Formula  Symmetry  Case  Theory  Remark  Result
SnSi3C2Ge2  Pmm2  -1.2% biaxial strain in the (100) plane  PBE  -  density of states within about 0.2 eV of the Fermi energy 0.222 states/eV per atom
cubic NbTi3C4  P-43m  +1% uniaxial strain along [110]  PBE  -  density of states within about 0.2 eV of the Fermi energy 0.401 states/eV per atom
hexagonal Lu (lutetium)  P63/mmc  -  PBE  -  density of states within about 0.2 eV of the Fermi energy 1.740 states/eV per atom; avg. Fermi velocity vF 2.928 10⁵ m/s
Sn2CSi  P3m1  -  r2SCAN  -  density of states within about 0.2 eV of the Fermi energy 0.129 states/eV per atom
hexagonal ZrSSe  P63mc  on the lattice of MoSSe  optB88-vdW  -  density of states within about 0.2 eV of the Fermi energy 0.622 states/eV per atom
tetragonal CSi3  P-4m2  -  r2SCAN  -  density of states within about 0.2 eV of the Fermi energy 0.106 states/eV per atom
trigonal CrWN2  P-3m1  -  PBEsol  doubtful  density of states within about 0.2 eV of the Fermi energy 0.659 states/eV per atom; avg. Fermi velocity vF 4.521 10⁵ m/s
rhombohedral BiCo3InS2  R-3m  +3% biaxial strain in the (0001) plane, other dimensions held  PBE  -  density of states within about 0.2 eV of the Fermi energy 0.419 states/eV per atom; spin polarization ratio near the Fermi energy 40.69 %; maximum local spin moment 0.367 μB
Co4InGa  P-6m2  -  PBEsol  -  density of states within about 0.2 eV of the Fermi energy 1.681 states/eV per atom; spin polarization ratio near the Fermi energy -64.71 %; maximum local spin moment 1.312 μB
IrPt2NiSi4  Pm  -3% biaxial strain in the (100) plane  PBE  -  density of states within about 0.2 eV of the Fermi energy 0.241 states/eV per atom
rhombohedral Ti2CN  R-3m  +2.4% uniaxial strain along [1-100]  PBE  -  density of states within about 0.2 eV of the Fermi energy 0.343 states/eV per atom; avg. Fermi velocity vF 5.795 10⁵ m/s; E_strain 7.663 meV atom⁻¹; stress along the uniaxial loading direction (positive for tension) 10.50 GPa
hexagonal SnIn2CuO6  P-6m2  at 20 GPa  r²SCAN+rVV10  doubtful: the average over energy may be far from the value at the Fermi level itself, and can even change the other way  density of states within about 0.2 eV of the Fermi energy 0.123 states/eV per atom; spin polarization ratio near the Fermi energy -27.16 %